First-principles data

| crystal | method | remark | result |
|---|---|---|---|
| CdS(110) [F-43m] on an InGaO3(11-20) [P63/mmc] substrate | r2SCAN+rVV10 | - | work of separation per unit area 0.928 J m-2; minimum distance across the interface d_min 2.24 Å; interface dipole 1.06 eV |
| NaBr(100) [Fm-3m] on a NaN3(01-12) [R-3m] substrate | r2SCAN+rVV10 | - | work of separation per unit area 0.242 J m-2; minimum distance across the interface d_min 2.60 Å; interface dipole 0.584 eV |
| MoSe2(0001) [P63/mmc] on a SrTiO3(100) [Pm-3m] substrate | r2SCAN+rVV10 | - | work of separation per unit area 0.502 J m-2; minimum distance across the interface d_min 2.99 Å; interface dipole -0.151 eV |
| Mo(110) [Im-3m] on a GaP(110) [F-43m] substrate | r2SCAN+rVV10 | this method failed a lab check: work of separation | work of separation per unit area 3.01 J m-2 |
| Ti5Si3(10-10) [P63/mcm] on a TiC(100) [Fm-3m] substrate, fit 2 | r2SCAN+rVV10 | - | work of separation per unit area 3.36 J m-2; minimum distance across the interface d_min 2.07 Å; work function difference (film minus the substrate) -0.963 eV |
| Zr-terminated orthorhombic perovskite-structured SrZrO3(010)–Ir(111) interface | r2SCAN+rVV10 | this method failed a lab check: a work of adhesion's change between two substrates | interface separation energy 1.55 J m-2; work of adhesion Wad (at most 2γ_metal) 1.55 J m-2; Young–Dupré contact angle 118 deg |
| Pnma Co2Si(001) on Pmc21 ScAlN2(100) [wurtzite (11-20)] | r2SCAN+rVV10 | this method failed a lab check: work of separation | work of separation per unit area 2.04 J m-2 |
| NbSb2(20-1) [C2/m] on an AgScO2(01-12) [R-3m] substrate | r2SCAN+rVV10 | this method failed a lab check: work of separation | work of separation per unit area 0.795 J m-2 |
| Ag(100) [Fm-3m] on a NdSF(001) [P4/nmm] substrate | r2SCAN+rVV10 | this method failed a lab check: work of separation | work of separation per unit area 0.870 J m-2 |
| R-3m PtCoO2(11-20) on C2/c Y2SiO5(10-1) | r2SCAN+rVV10 | this method failed a lab check: work of separation | work of separation per unit area 1.49 J m-2 |
| Sc5Ge3(0001) [P63/mcm] on a CaZn2P2(0001) [P-3m1] substrate | r2SCAN+rVV10 | this method failed a lab check: work of separation | work of separation per unit area 1.87 J m-2 |
| Hf3AlN(001) [Cmcm] on a LaPd3(110) [Pm-3m] substrate | r2SCAN+rVV10 | - | work of separation per unit area 4.00 J m-2; minimum distance across the interface d_min 2.47 Å; work function difference (film minus the substrate) -0.243 eV |
| Ni2Ge(001) [Pnma] on a W(100) [Pm-3n] substrate | r2SCAN+rVV10 | - | work of separation per unit area 5.06 J m-2; minimum distance across the interface d_min 2.36 Å; work function difference (film minus the substrate) -0.354 eV |
| Fm-3m Pt(111) on P63/mcm Ti5Si3(0001) | r2SCAN+rVV10 | - | work of separation per unit area 5.68 J m-2; minimum distance across the interface d_min 2.42 Å; work function difference (film minus the substrate) 2.57 eV |
| P42/mnm FeGa3(101) on Pa-3 RuTe2(110), fit 2 | r2SCAN+rVV10 | - | work of separation per unit area 2.08 J m-2; minimum distance across the interface d_min 2.44 Å; interface dipole -0.304 eV |
| P-3m1 PtSe2(0001) on Pm-3m NiAl(110) | r2SCAN+rVV10 | - | work of separation per unit area 0.912 J m-2; minimum distance across the interface d_min 2.33 Å; work function difference (film minus the substrate) 0.0375 eV |